{"compound": "K₄ThO₄", "space_group": "No. 2", "system": "temperature: 300", "method": "r2SCAN meta-GGA", "lattice contribution to the c-axis thermal conductivity at 300 K from Boltzmann transport theory at the r2SCAN level [W/(m·K)]": 1.07}
{"compound": "CuCd₂GaTe₄", "space_group": "No. 82", "system": "temperature: 300", "method": "r²SCAN+rVV10", "lattice contribution to the c-axis thermal conductivity at 300 K from Boltzmann transport theory at the r2SCAN level [W/(m·K)]": 4.34}
{"compound": "ordered Mg₀.₈Zn₀.₂Se", "space_group": "No. 36", "system": "temperature: 300", "method": "r²SCAN+rVV10", "lattice contribution to the c-axis thermal conductivity at 300 K from Boltzmann transport theory at the r2SCAN level [W/(m·K)]": 13.27}
{"compound": "MgSnAsP", "space_group": "Cc", "system": "temperature: 300", "method": "r2SCAN meta-GGA", "lattice contribution to the c-axis thermal conductivity at 300 K from Boltzmann transport theory at the r2SCAN level [W/(m·K)]": 14.77, "r2SCAN gain in phonon thermal conductivity at 300 K with all elements monoisotopic [%]": 3.2}
{"compound": "AgCuCdSnS₄", "space_group": "No. 82", "system": "temperature: 300", "method": "r2SCAN meta-GGA", "lattice contribution to the c-axis thermal conductivity at 300 K from Boltzmann transport theory at the r2SCAN level [W/(m·K)]": 1.90}
{"compound": "HgGa4Sb4Te", "space_group": "Cm", "system": "temperature: 300", "method": "r²SCAN+rVV10", "lattice contribution to the c-axis thermal conductivity at 300 K from Boltzmann transport theory at the r2SCAN level [W/(m·K)]": 2.22}
{"compound": "ScAsO₃", "space_group": "No. 62", "system": "temperature: 300", "method": "r2SCAN meta-GGA", "lattice contribution to the c-axis thermal conductivity at 300 K from Boltzmann transport theory at the r2SCAN level [W/(m·K)]": 6.01}
{"compound": "Ca₂TiSnO₆", "space_group": "No. 14", "system": "temperature: 300", "method": "r2SCAN meta-GGA", "lattice contribution to the c-axis thermal conductivity at 300 K from Boltzmann transport theory at the r2SCAN level [W/(m·K)]": 6.06}
{"compound": "GaAl₂N₃", "space_group": "No. 36", "system": "temperature: 300", "method": "r2SCAN meta-GGA", "lattice contribution to the c-axis thermal conductivity at 300 K from Boltzmann transport theory at the r2SCAN level [W/(m·K)]": 113.34, "r2SCAN gain in phonon thermal conductivity at 300 K with all elements monoisotopic [%]": 3.63}
{"compound": "Na₂ZnGeO₄", "space_group": "No. 10", "system": "temperature: 300, grain: 20", "method": "r2SCAN meta-GGA", "lattice contribution to the c-axis thermal conductivity at 300 K from Boltzmann transport theory at the r2SCAN level [W/(m·K)]": 4.93}
{"compound": "ordered Mg₀.₇₅Zn₀.₂₅Se", "space_group": "No. 31", "system": "temperature: 300", "method": "r2SCAN meta-GGA", "lattice contribution to the c-axis thermal conductivity at 300 K from Boltzmann transport theory at the r2SCAN level [W/(m·K)]": 12.43}
{"compound": "CuBe₂GaSe₄", "space_group": "No. 82", "system": "temperature: 300", "method": "r2SCAN meta-GGA", "lattice contribution to the c-axis thermal conductivity at 300 K from Boltzmann transport theory at the r2SCAN level [W/(m·K)]": 14.36}